Computed values

- Na3LiH4Se4 in P2: r²SCAN formation energy per atom -0.70 eV/atom
- CoNi2Al2 in I4/mmm, (001) surface, 21.5 Å film: HISS calculated electronic band gap 0.00 eV
- chalcopyrite CdSiAs2 in I-42d: HSE06 a 8.365 angstrom, b lattice parameter 8.364 angstrom, c lattice constant 10.95 angstrom, ρ 5.037 g/cm3, average nearest-neighbor distance 2.435 angstrom, mean interatomic distance between cadmium and its 4 nearest neighbouring atoms 2.651 angstrom; vs lab value: a = 5.884, c = 10.882 Å (chalcopyrite, 298 K), density 5.12 g/cm³ (chalcopyrite, 298 K, X-ray)
- Ca4AsBiO in I4mm, H at the O position (H(O)), 1 in every 5 substituted: r²SCAN ΔE_sub 5.98 eV
- rock-salt thorium mononitride in Fm-3m, (001) slab, 15.4 Å thick layer: HSE06 electronic density of states near the Fermi level (within about 0.2 eV) 0.353 states/eV per atom
- CaSn2Sb in P4/mmm, neutral O in an interstitial position (O(i)), vs. pure elements, 32 atoms/cell: MACE-MPA-0 (machine-learned potential) ΔEf -2.27 eV
- Fe3CoNi, (11-20) film, ca. 7 Å thick, outermost iron exchanged for manganese: PBEsol magnetic moment 2.24 μ_B/atom
- Mn3GeC in I4/mcm: r²SCAN (remark: doubtful) formation energy per atom -0.11 eV/atom